auricupride (Cu3Au) | HSEsol | elastic constant C33: 189 GPa | elastic constant C44: 77.0 GPa | elastic constant C66: 77.0 GPa [experimental value: C44 66.3 GPa (single crystal)]
orthorhombic OsB2 [Pmmn, #59] | PBE0 | elastic constant C33: 821 GPa | elastic constant C44: 211 GPa | elastic constant C66: 217 GPa